Calculated properties

Within SOGGA, a Na substitutional on Zr (NaZr) in AlB2-type ZrB2 (space group P6/mmm) (12.5% Na-doped) is found to have a density of states within about 0.4 eV of the Fermi level of 0.152 states/eV per atom.
Within r2SCAN, neutral antisite Pd on the Ni sublattice (PdNi) in Pd3Ni (space group P4/mmm) (periodic cell with 32 atoms) is found to have a density of states within about 0.4 eV of the Fermi level of 1.031 states/eV per atom, a spin polarisation near the Fermi level of -47.78 %, a net spin moment of the cell of 14.53 μB and a largest spin moment on one atom of 1.115 μB.
Within rVV10, SnPtSe4 (space group P-3m1) is found to have a density of states within about 0.4 eV of the Fermi level of 0.216 states/eV per atom.
Within r²SCAN+D3(BJ), a P substitutional on Se (PSe) in Ta3ReS6Se2 (space group Cm) (1/4 substitution) is found to have a density of states within about 0.4 eV of the Fermi level of 0.316 states/eV per atom.
A P substitutional on S (PS) (site 1 of 3) in MoReS3Te (space group Pm) (16.7% P-doped) was studied in r²SCAN+D3(BJ), where its density of states within about 0.4 eV of the Fermi level equals 0.423 states/eV per atom.
Within SOGGA, a Ti substitutional on Ta (TiTa) in TaNi9Sb2 (space group P4/mmm) (1/4 substitution) is found to have a density of states within about 0.4 eV of the Fermi level of 0.636 states/eV per atom.
Within r²SCAN+rVV10, Pt substituting for Cu in PdCuAl2 (space group P4/mmm) (1 in 8) is found to have a density of states within about 0.4 eV of the Fermi level of 0.206 states/eV per atom.
A neutral Ge monovacancy (VGe) (next to 6 Fe and 3 Mn) in MnFeGe (space group P-62m) (periodic cell with 27 atoms) was studied in EV93, where its density of states within about 0.4 eV of the Fermi level equals 0.729 states/eV per atom, its spin polarisation near the Fermi level equals -33.48 %, its net spin moment of the cell equals 45.66 μB and its largest spin moment on one atom equals 3.039 μB.
Pt5AlSn (space group P4/mmm) was studied in LDA, where its density of states within about 0.4 eV of the Fermi level equals 0.520 states/eV per atom.
A neutral Mo monovacancy (VMo) (site 1 of 7) in ordered W0.0625Mo0.9375 (space group Cmmm) (periodic cell with 32 atoms) was studied in r²SCAN+SOC, where its density of states within about 0.4 eV of the Fermi level equals 0.613 states/eV per atom.
Within HSE06, a Fe substitutional on Mn (FeMn) in L10 MnAl (1/16 substitution) is found to have a density of states within about 0.4 eV of the Fermi level of 0.359 states/eV per atom, a spin polarisation near the Fermi level of -34.12 % and a largest spin moment on one atom of 4.023 μB.
Ba2Mg6SiGe2 (space group Amm2) was studied in HSE06, where its density of states within about 0.4 eV of the Fermi level equals 0.300 states/eV per atom.
Within vdW-DF-C09, a neutral Au-on-V antisite in Ti5VAu2 (space group P-4m2) (32-atom cell) is found to have a density of states within about 0.4 eV of the Fermi level of 1.047 states/eV per atom.
Within r2SCAN, a neutral Au monovacancy (VAu) (site 4 of 7) in Pt2Au13 (space group P-1) (periodic cell with 30 atoms) is found to have a density of states within about 0.4 eV of the Fermi level of 0.303 states/eV per atom.
B substituting for N (next to 3 Mo and 3 Ru) in TiMo2RuN4 (space group P-3m1) (1 in 16) was studied in HSE06, where its density of states within about 0.4 eV of the Fermi level equals 0.369 states/eV per atom.
Within HISS, Sc4Pt2PdAg (space group R-3m) is found to have a density of states within about 0.4 eV of the Fermi level of 0.462 states/eV per atom.